Calculated properties

Task: estimate the r2SCAN result for Y at the Σ7 [-111] symmetric tilt boundary with a (321) boundary plane in bcc Mo (Mo substitutional site, 2.0 Å off the boundary plane, 1 solute/0.93 nm²) (remark: this method missed its lab check).
Answer: segregation energy from a substitutional site in bulk Mo (negative if bound) -0.25 eV